Simulation summary

formula; symmetry; system; theory; remark; result
In3GaP3Sb; Amm2; -; r²SCAN; -; "harmonic mean of the directional hole effective masses 0.125 m_e; Hill-averaged shear modulus GH 34.06 GPa; aggregate Young's modulus Y (VRH) 86.75 GPa; Hill-averaged Poisson ratio 0.274; estimated Vickers hardness (empirical correlation) 5.143 GPa"
YTaO4; Cmc21; -; r²SCAN; doubtful; harmonic mean of the directional hole effective masses 2.113 m_e
YGaI2Cl2; P-1, no. 2; -; rVV10; -; harmonic mean of the directional hole effective masses 0.721 m_e
PtC2O4; P21/c; -; r²SCAN; -; "harmonic mean of the directional hole effective masses 1.577 m_e; 50th-percentile optical transition energy 6.890 eV"
Mg2CdSn3O6; Cm, no. 8; shear strain of +4.5% between the [100] and [010] directions; r2SCAN+D3(BJ); doubtful; harmonic mean of the directional hole effective masses 0.869 m_e
C7H5NO5; P-1; -; rVV10; doubtful: the cell isn't fully relaxed; harmonic mean of the directional hole effective masses 2.886 m_e
CI2Se4; Pna21; at 2 GPa; rVV10; -; harmonic mean of the directional hole effective masses 1.538 m_e
C6N6O3; P2_1, no. 4; -; rVV10; doubtful; harmonic mean of the directional hole effective masses 5.366 m_e
BaAgAsO4; P-42c, no. 112; -; r²SCAN; -; "harmonic mean of the directional hole effective masses 2.154 m_e; 50th-percentile optical transition energy 9.516 eV"
C10H9BrClNO2; P2_1, no. 4; -; r2SCAN+rVV10+SOC; doubtful; harmonic mean of the directional hole effective masses 3.865 m_e
C8H4N2Se2; P2_1/c, no. 14; using the C8H4N2S2 cell parameters; LDA; -; harmonic mean of the directional hole effective masses 2.760 m_e
CdPb4S3Se2; I4/mmm, no. 139; -; r²SCAN; -; harmonic mean of the directional hole effective masses 0.328 m_e
Sc2CuAgO4; C2/m, no. 12; 3 GPa; PBEsol; -; harmonic mean of the directional hole effective masses 1.240 m_e
As2TeO6; Aea2, no. 41; -; PBEsol; doubtful; harmonic mean of the directional hole effective masses 2.039 m_e
C6H9N3S2; P2_1, no. 4; +3% biaxial strain in (001), no Poisson relaxation; rVV10; doubtful; harmonic mean of the directional hole effective masses 6.870 m_e
BaCaAl4Se4Te4; C222; -; r²SCAN; -; harmonic mean of the directional hole effective masses 0.635 m_e